Simulation summary

* amorphous SiO2 with 4.1 OH per nm², reaction O-H* + (O)2WCl3* → (O)3WCl2* + HCl (later ligand exchange; following O-H* + WCl5 → O-WCl4* + HCl and then O-H* + O-WCl4* → (O)2WCl3* + HCl; the grafted W is bonded to two O of the surface), 1.45 nm² cell: RPBE//r²SCAN+rVV10 (remark: r2SCAN+rVV10 missed its lab check on barriers; may be largely strain; one patch of a glass that a learned potential made) activation energy E_a 1.38 eV, reverse barrier height with respect to the products in their adsorbed state 0.47 eV
* Al(CH2CHCH2)Cl2 adsorbed on Al/Rh-terminated RhAl(110): RPBE//rev-vdW-DF2 (remark: the same calculation in rev-vdW-DF2 missed its lab check on binding energies) harmonic Gibbs free energy of adsorption at 10 Pa and 200 °C 0.40 eV, harmonic Gibbs free energy of adsorption at 10 Pa and 300 °C 0.70 eV, harmonic Gibbs free energy of adsorption at 10 Pa and 400 °C 1.00 eV
* Mg+Ta co-substituted rocksalt GaN (cation-site fractions: 25% Mg, 12.5% Ta), stress-free, one quasi-random Ga30Mg12Ta6N48 cell: r²SCAN (remark: the same calculation in r2SCAN+rVV10 missed its lab check) ΔE relative to wurtzite 426.5 meV per formula unit
* intermediate in the aqueous oxidation of the Si-Si bond of SiH2(OH)-SiH2CH3 (a cluster model of carbon-doped silicon) by H2O2, 3 further explicit waters, etchant at 1 mol/L, multistep oxidation; at this point: adduct: B3LYP-D4/C-PCM Si–Si distance to the leaving group 2.368 Å
* gallium(III) phosphide, substitutional As on the Ga site, charge +2: r²SCAN As displacement from the ideal lattice site 0.00 Å
* ferroelectric orthorhombic hafnia, substitutional In on the Hf site, in its lowest form at each charge: DD-r²SCAN (remark: not checked against measurements) lowest principal elastic dipole moment at charge -1 and E_F = E_v (positive sign: defect expands the lattice) 2.9 eV, intermediate principal double-force moment of the defect (elastic dipole, positive = expansive), charge -1, Fermi level at the top of the valence band 6.3 eV, P_max(q = -1, E_F = E_VBM), largest eigenvalue of the elastic dipole tensor (positive = expansion) 6.6 eV
* gas-phase dissociative ionization e⁻ + Fe(dmbd)(CO)2 → Fe(dmbd)(CO)⁺ + CO + 2 e⁻, dmbd: 2,3-dimethylbutadiene: PBE0-D3(BJ)//ωB97X-D3(BJ) (remark: not checked against measurements; a ground state's spin is unsure) thermodynamic threshold energy at 0 K 7.51 eV
* isolated system of one neutral technetium atom and one neutral antimony atom, lowest electronic state found, relative to the separate atoms: scalar-relativistic CCSD(T) (remark: not checked against measurements) interaction potential at an internuclear distance of 2.2 Å -1.056 eV, interaction potential at an internuclear distance of 2.4 Å -1.583 eV